formula  symmetry  system  method  remark  result  expt.
rhombohedral AlScY₂N₄  R-3m, rhombohedral  -  MACE-MPA-0 (machine-learned potential)  without LO-TO splitting  highest Γ-point phonon frequency 620 cm^-1  -
BiSb3S3Te3  R3m  -  PET-OMat-S+D3(BJ) (machine-learned potential)  -  bulk modulus B 32 GPa  -
orthorhombic ordered Si₀.₅Ge₀.₅  Pmma, orthorhombic  under biaxial strain of +2.4% in the (100) plane, other dimensions fixed  MACE-MPA-0 (machine-learned potential)  -  softest optical mode frequency at q = 0 (negative if unstable) 106.1 cm^-1  -
zinc-blende TaC  -  -  PET-OMat-S (machine-learned potential)  -  formation energy per atom -0.1 eV/atom  TaC (Fm-3m): formation enthalpy = -142 kJ/mol (298 K)
monoclinic NiPd₂CoGe₄  Pm, monoclinic  -  MACE-MPA-0 (machine-learned potential)  -  formation energy per atom -0.3 eV/atom  -
HfSSe  P3m1  -  PBE+D3(BJ)  doubtful  V/N 23 Å³ per atom  -
WMoS4  -  sheet, +1.5% uniaxial strain in its plane, at right angles to a shortest lattice vector, other dimensions held  HSE06@PBE  -  EA 3.7 eV  -
B2 PdAl  Pm-3m, cubic  -  revPBE  -  V/N 15 Å³ per atom  -